Calculated properties

4H-silicon carbide, Cl_C–Ga_Si, 4H polytype, charge -1, spin 1/2, on the hexagonal site of C and the hexagonal site of Si, about C1 symmetry, nucleus: Si with 3 C at 1.83 to 1.84 Å, 1 Cl at 2.45 Å and 3 Si at 2.63 to 2.64 Å, with the most spin / PBEsol on HSE06 geometries (remark: the isotropic part lacks core polarization) / isotropic hyperfine constant a(²⁹Si) -77.0 MHz / axial component b of the ²⁹Si hyperfine tensor (A∥ = a + 2b) -33.5 MHz